DFT results

- HfZrO4 [Pc], tungsten–scandium defect pair (W(Hf)–Sc(Hf)), an ordered alloy, in its lowest form at each charge: HSE06 (remark: the supercell may bias an open shell's anisotropy; it may have changed its form; not checked against measurements) ΔE_form (+2% biaxial strain, (001) plane, q = 0) 23 meV
- alpha-quartz GeO2 [P3121], Al on Ge's site next to a vacancy of O, in its lowest form at each charge: HSE06 (remark: it may have changed its form; not checked against measurements) ΔE_form (+2% biaxial strain, (001) plane, q = +1, E_F at VBM) 63 meV
- Si2N2O [Cmc2_1], hydrogen–aluminum defect pair (H(i)–Al(Si)), in its lowest form at each charge: HSE06 (remark: the pair may not be bound; it may have changed its form; not checked against measurements) ΔE_form (+2% biaxial strain, (001) plane, q = -2, E_F at VBM) -342 meV